Q: What does PBEsol give for Al3Ta2 (100) (space group Fdd2) (9.1-Å-thick slab)?
A: The WF is 4.26 eV.

Task: estimate the PBEsol result for a (100) thin film of Au3Pd8 (approx. thickness: 8 Å, orientation: {510} (parent cubic basis), substitution: Ni for outermost Pd).
Answer: WF 5.09 eV

Task: estimate the r2SCAN result for PtCo2Fe3 (10-10) (space group P-3m1) (14.0-Å-thick slab).
Answer: WF 4.04 eV

Q: What does HISS+SOC give for a (100) thin film of Sn2InNi2 (film thickness ca. 9 Å, Miller indices {100} in the underlying tetragonal lattice, Si substitution at the outermost Sn positions)?
A: The WF is 4.76 eV.

Task: estimate the HISS result for CuSrO4 (001) (space group P-1) (6.1-Å-thick slab) (remark: doubtful).
Answer: WF 5.47 eV

Task: estimate the r2SCAN result for Ga3RhSr (100) (space group I4mm) (8.7-Å-thick slab).
Answer: WF 3.39 eV

Task: estimate the vdW-DF3-opt2 result for the (110) surface of TiRu3P2 (space group Pmc21) (9.8 Å film).
Answer: WF 4.47 eV

Task: estimate the r2SCAN result for the (10-11) surface of Sc4Pt2Ag (space group R-3m) (3.9 Å film).
Answer: WF 2.59 eV

Q: What does GAM give for SnAuSc (10-10) (space group P63mc) (15.7-Å-thick slab)?
A: The WF is 4.36 eV.

Q: What does HSE06 give for Ni2TaMg (110) (space group P4/mmm) (8.7-Å-thick slab)?
A: The WF is 4.17 eV.

Q: What does PBEsol give for the (100) surface of Pt2Cu (space group Cmcm) (5.6 Å film)?
A: The WF is 5.40 eV.

Q: What does LDA give for AlZnPtRu (110) (space group F-43m) (17.0-Å-thick slab)?
A: The WF is 5.14 eV.

Q: What does WC give for MnCoCaGe2 (100) (space group I-4m2) (7.9-Å-thick slab)?
A: The WF is 3.54 eV.

Task: estimate the BEEF-vdW result for the (0001) surface of Fe4Co3 (space group R-3m) (11.3 Å film).
Answer: WF 4.21 eV

Task: estimate the r2SCAN result for Rh2Sr (10-10) (space group P63/mmc) (9.3-Å-thick slab).
Answer: WF 2.52 eV

Task: estimate the BEEF-vdW result for Zr5S2 (001) (space group C2/c) (12.7-Å-thick slab).
Answer: WF 3.70 eV